DFT results

Compound & Space group & Case & Functional & Result \\
\hline
cubic BiRb$_3$ & #225 & +0.75% uniaxial strain along [111] & SCAN & computed band gap 0.4 eV \\
rhombohedral Mn$_2$SrAs$_2$O$_8$ & #148 & - & r²SCAN & magnetization M 0.0 μB per atom \\
HgCu4S3Se2 & Cm & - & GGA-PBEsol & calculated density 6.116 g cm⁻³; average nearest-neighbor distance 2.271 Å; lattice parameter a 6.466 Å; lattice constant b 3.742 Å; cell length c 16.05 Å; conventional unit cell angle β 97.53 degrees \\
monoclinic Al$_2$GaInO$_6$ & #8 & -1.5% biaxial strain in the (010) plane & LDA & computed band gap 2.9 eV \\
tetragonal TiZrSr$_2$O$_6$ & #123 & - & LDA & computed band gap 1.8 eV \\
monoclinic NbTaAl$_2$O$_8$ & #8 & +1.2% biaxial strain in the (010) plane & GGA-PBE & volume per atom 12 Å^3/atom \\
monoclinic Sn$_2$S$_3$Se & #11 & -0.75% biaxial strain in the (001) plane & PBE+D3(BJ) & longest Se bond length in the first coordination shell 2.697 Å; out-of-plane strain normal to (001) 0.702 % \\
Sc6ZnInC2 & P4/mmm & - & GGA-PBE & N(E) within ~0.2 eV of E$_F$ 0.771 states/eV per atom \\